formula & system & method & remark & bond distance R(Br–Si) [Å] & vertical offset Δz from the highest non-H atom of the pre-adsorption surface [Å] \\
\hline
clean (-111) face of HfO2 in the monoclinic phase & Br atom (in Br3Si; bonded to Si) of reacted SiBr4 (split into Br3Si (on Hf and O) and Br (on Hf)), surface concentration Γ = 0.76 nm⁻² & r2SCAN+rVV10 & other products may be lower & 2.18 & 2.9 \\